Computed values

According to DFT-PBE, Y2Ti2O3S3 in P-4m2, No. 115 (pressure: 2.5 GPa) has a density of states within about 0.2 eV of the Fermi level of 0.499 states/eV per atom, a spin polarisation near the Fermi level of -12.51 % and a largest spin moment on one atom of 0.251 μB. According to DFT-PBE, YSc2InN4 in I4/mmm has a volume of 13 Å³/atom. At the Tersoff (force field) level, 14H-SiC in P3m1, No. 156 ((0001)-plane biaxial strain: +3%) shows an energy relative to the unstrained cell of 32.16 meV/atom and a mean in-plane stress, positive in tension of 16.07 GPa. According to AM05, WC-type NbN has a formation energy of -1.5 eV/atom. Experiment gives NbN (phase not stated) a formation enthalpy of -237.7 kJ/mol (298 K).